Calculated properties

PbB2SiO6 (R-3), on the lattice of PbB2GeO6 by HSE06@PBE → calculated lowest direct bandgap 6.027 eV
HfSiC2 (P63mc), -1.6% biaxial strain in the (0001) plane by optB88-vdW → calculated lowest direct bandgap 0.832 eV